Q: What does r²SCAN+rVV10 give for molybdenite (molybdenum(IV) sulfide) (P63/mmc)?
A: The average linear coefficient of thermal expansion (CTE) at 1000 K is 7.6 ppm/°C and the average linear coefficient of thermal expansion (CTE) at 1300 K is 7.6 ppm/°C.

Q: What does r²SCAN give for beta-elemental tantalum (P42/mnm)?
A: The average linear coefficient of thermal expansion (CTE) at 1000 K is 5.5 ppm/°C and the average linear coefficient of thermal expansion (CTE) at 1300 K is 5.5 ppm/°C.

Task: estimate the r²SCAN result for hexagonal TaZn2 (P63/mmc).
Answer: average linear coefficient of thermal expansion (CTE) at 100 K 7.0 ppm/°C, average linear coefficient of thermal expansion (CTE) at 200 K 9.6 ppm/°C, average linear coefficient of thermal expansion (CTE) at 300 K 10.3 ppm/°C, average linear coefficient of thermal expansion (CTE) at 400 K 10.5 ppm/°C, average linear coefficient of thermal expansion (CTE) at 500 K 10.7 ppm/°C and average linear coefficient of thermal expansion (CTE) at 700 K 10.8 ppm/°C

Task: estimate the r²SCAN result for tetragonal CaIr2Ge2 (I4/mmm).
Answer: average linear coefficient of thermal expansion (CTE) at 100 K 6.4 ppm/°C, average linear coefficient of thermal expansion (CTE) at 200 K 8.9 ppm/°C, average linear coefficient of thermal expansion (CTE) at 300 K 9.5 ppm/°C, average linear coefficient of thermal expansion (CTE) at 400 K 9.7 ppm/°C, average linear coefficient of thermal expansion (CTE) at 500 K 9.8 ppm/°C and average linear coefficient of thermal expansion (CTE) at 700 K 9.9 ppm/°C

Task: estimate the r²SCAN result for rhombohedral Ca4IrO6 (R-3c).
Answer: average linear coefficient of thermal expansion (CTE) at 1000 K 14.6 ppm/°C

Q: What does r²SCAN give for B-tantalum(V) oxide?
A: The average linear coefficient of thermal expansion (CTE) at 1000 K is 4.7 ppm/°C and the average linear coefficient of thermal expansion (CTE) at 1300 K is 4.8 ppm/°C.

Q: What does r²SCAN give for olivine dimagnesium silicate?
A: The average linear coefficient of thermal expansion (CTE) at 1000 K is 12.0 ppm/°C and the average linear coefficient of thermal expansion (CTE) at 1300 K is 12.2 ppm/°C.

Task: estimate the r²SCAN result for Ti4Co7Ge6 (Im-3m).
Answer: average linear coefficient of thermal expansion (CTE) at 100 K 5.6 ppm/°C, average linear coefficient of thermal expansion (CTE) at 200 K 9.1 ppm/°C, average linear coefficient of thermal expansion (CTE) at 300 K 10.2 ppm/°C, average linear coefficient of thermal expansion (CTE) at 400 K 10.5 ppm/°C, average linear coefficient of thermal expansion (CTE) at 500 K 10.7 ppm/°C and average linear coefficient of thermal expansion (CTE) at 700 K 10.9 ppm/°C

Q: What does r²SCAN give for Ti3InN (Pm-3m)?
A: The average linear coefficient of thermal expansion (CTE) at 1000 K is 5.8 ppm/°C and the average linear coefficient of thermal expansion (CTE) at 1300 K is 5.6 ppm/°C.

Task: estimate the r²SCAN+U result for rhombohedral CaNi4O8 (R-3m).
Answer: average linear coefficient of thermal expansion (CTE) at 1300 K 8.2 ppm/°C

Task: estimate the r²SCAN+rVV10 result for cubic ordered AlSb0.75As0.25 (P-43m).
Answer: average linear coefficient of thermal expansion (CTE) at 1000 K 5.5 ppm/°C and average linear coefficient of thermal expansion (CTE) at 1300 K 5.5 ppm/°C

Task: estimate the r²SCAN+U result for alpha-trimanganese tetroxide.
Answer: average linear coefficient of thermal expansion (CTE) at 100 K 2.5 ppm/°C, average linear coefficient of thermal expansion (CTE) at 200 K 5.6 ppm/°C, average linear coefficient of thermal expansion (CTE) at 300 K 7.1 ppm/°C, average linear coefficient of thermal expansion (CTE) at 400 K 7.8 ppm/°C, average linear coefficient of thermal expansion (CTE) at 500 K 8.2 ppm/°C and average linear coefficient of thermal expansion (CTE) at 700 K 8.6 ppm/°C
As measured, Mn3O4 (I41/amd) has a linear thermal expansion coefficient of 8.8 10⁻⁶/K (298 to 1073 K).

Task: estimate the r²SCAN result for ferroelectric lithium metaniobate.
Answer: average linear coefficient of thermal expansion (CTE) at 100 K 4.7 ppm/°C, average linear coefficient of thermal expansion (CTE) at 200 K 10.8 ppm/°C, average linear coefficient of thermal expansion (CTE) at 300 K 13.4 ppm/°C, average linear coefficient of thermal expansion (CTE) at 400 K 14.5 ppm/°C, average linear coefficient of thermal expansion (CTE) at 500 K 15.1 ppm/°C and average linear coefficient of thermal expansion (CTE) at 700 K 15.7 ppm/°C
Measurements on it find a linear thermal expansion coefficient of 10 10⁻⁶/K (273 to 673 K, mean linear coefficient).

Task: estimate the r²SCAN result for MgZn7O8 (P3m1).
Answer: average linear coefficient of thermal expansion (CTE) at 200 K 2.2 ppm/°C, average linear coefficient of thermal expansion (CTE) at 300 K 4.0 ppm/°C, average linear coefficient of thermal expansion (CTE) at 400 K 4.9 ppm/°C, average linear coefficient of thermal expansion (CTE) at 500 K 5.4 ppm/°C, average linear coefficient of thermal expansion (CTE) at 700 K 5.9 ppm/°C and average linear coefficient of thermal expansion (CTE) at 1000 K 6.2 ppm/°C

Task: estimate the r²SCAN+rVV10 result for cubic Ga4BiAs3 (P-43m).
Answer: average linear coefficient of thermal expansion (CTE) at 1000 K 7.5 ppm/°C and average linear coefficient of thermal expansion (CTE) at 1300 K 7.5 ppm/°C

Q: What does r²SCAN give for CsCl-type VRu?
A: The average linear coefficient of thermal expansion (CTE) at 1000 K is 8.2 ppm/°C and the average linear coefficient of thermal expansion (CTE) at 1300 K is 8.2 ppm/°C.